Calculations on the gas-phase reaction SiCl(CH3)3 + SiH3NHSiH3 → Si(CH3)3(N(SiH3)2) + HCl (second reactant: a molecular model of an imide bridge; surface modeled: silicon nitride) with ωB97X-D3(BJ) yield a bond length r(Si–Cl) (reactant 1, reacting bond) of 2.08 Å, a Mayer bond order of the reacting Si-Cl bond in the first reactant of 1.09, a Si partial charge in the first reactant (Hirshfeld scheme) of 0.39 e, a length of the reacting H–N bond in the second reactant of 1.01 Å and a Mayer bond order of the second reactant's reacting hydrogen–nitrogen bond of 0.91.
Calculations on a Zn atom (bonded to 3 O at 1.87 to 1.93 Å) in amorphous InGaZnO4 of low density (5.53 g/cm³) (defect-free, quenched sample 3) with r2SCAN (remark: such values missed their lab check; a learned potential made the glass) yield a nuclear quadrupole coupling constant C_Q of ⁶⁷Zn of 52.8 MHz and a quadrupolar asymmetry of 0.32.
Calculations on CO on Si(111) terminated by one CH3 group per surface Si atom (intact molecule, surface coverage 0.87 nm^-2) with r²SCAN+rVV10 yield a shortest adsorbate-surface C(ads)···H(surf) contact (non-bonded) of 2.82 Å and a largest Δr(C–O) upon adsorption of 0.000 Å.
Calculations on an O atom (bonded to 2 Si at 1.67 to 1.73 Å and 1 In at 2.26 Å; 5.1 Å from the defect's centre; 1.8 Å into the amorphous SiO2 from the interface) at an O vacancy (charge 0; 0.4 Å into the amorphous SiO2 from the interface) in a stack of amorphous InGaZnO4 capped with amorphous SiO2 (model no. 2) with r²SCAN ΔSCF on HSE06 geometries (remark: atoms' shifts narrowly missed their lab check; one small model of the interface; includes a wider rearrangement of the stack; includes this model's interface dipole) yield an oxygen 1s binding energy minus its average over the interior of the amorphous InGaZnO4 lacking the defect of 2.32 eV.
Calculations on gaseous MoO2I⁺ (singlet, cation of: iododioxomolybdenum) with ωB97X-D3(BJ) yield a r(Mo-O) (center to ligand) of 1.639 Å, a Mo–I separation of 2.503 Å, a smallest ∠(I–Mo–O) of 108 °, a largest I–Mo–O bond angle of 109 ° and an angle O-Mo-O of 106 °.
Calculations on a free-standing 0.57 nm diameter [010] nanowire of PtSi (space group Pnma) (6 atoms per repeat, as Pt3Si3) with RPBE on rescaled r²SCAN geometries (remark: not checked against measurements; run without spin, though it may be magnetic) yield an energy per atom relative to the bulk crystal at 0 K of 0.818 eV per atom and an excess energy normalized by the nominal surface area at 0 K of 1.20 J m⁻².
Calculations on the reaction Co(CH3NC(CH3)NCH2)(Me-amd)* → Co(Me-amd)* + CH3NC(CH3)NCH2* on Co(0001) (Me-amd: N,N'-dimethylacetamidinate) with RPBE//rev-vdW-DF2 yield an activation energy from the adsorbed reactant of 0.72 eV.
Calculations on the gas-phase dissociation ZrCl4(thf)⁺ → ZrCl3(thf)⁺ + Cl (thf: tetrahydrofuran) with ωB97M-V//ωB97X-D3(BJ) (remark: not checked against measurements) yield a ΔE_diss(0 K) of 0.87 eV.
With RPBE-D3//r²SCAN+rVV10, we obtain for iPrOH adsorbed on hydroxylated α-Al2O3(0001), with 15.3 bridging OH per nm² (intact molecule, surface coverage 0.73 nm^-2) (remark: not checked against measurements) an electronic adsorption energy ΔE_ads, exothermic negative of -0.76 eV.
With PBEsol at r²SCAN's lattice, we obtain for interstitial B in alpha-quartz SiO2 (space group P3221) (charge +1, C1 symmetry) (remark: the structure may be metastable in r2SCAN) an interatomic distance d_B–O from the defect B, averaged over 2 adjacent O atoms of 1.316 Å.
With LAK on r²SCAN geometries, we obtain for an O atom (bonded to 2 Ga and 1 Zn; 2.83 Å from the defect) at an O vacancy holding one H (charge +1; as H on metal; the missing O was bonded to 1 In and 2 Ga; nearest metals Ga at 1.9 Å, In at 2.5 Å, Ga at 2.9 Å, Ga at 2.9 Å and Ga at 3.3 Å) in amorphous In-Ga-Zn oxide (In:Ga:Zn = 1:4:1) (remark: such values missed their lab check; a learned potential made the glass; the sign means little, as η is near 1) a NQCC C_Q for ¹⁷O of -4.59 MHz.
With harmonic transition-state theory on r²SCAN+rVV10//rev-vdW-DF2, we obtain for the elementary step cyclo[C(C(CH)(CH2))CCHC(CH3)CHCH]* + O* -> cyclo[C(C(CH)(CH2))CCHC(CH2)CHCH]* + OH* on the Ru(10-15) surface (remark: the same calculation in rev-vdW-DF2 missed its lab check on barriers) a 200 °C forward rate constant per site at unit coverages, log10(k/s⁻¹) of -4.0, a 300 °C forward rate constant per site at unit coverages, log10(k/s⁻¹) of -1.0, a 400 °C forward rate constant per site at unit coverages, log10(k/s⁻¹) of 1.1 and a log10 of the reverse reaction rate per site in s⁻¹ at unit coverages and 300 °C of -2.0.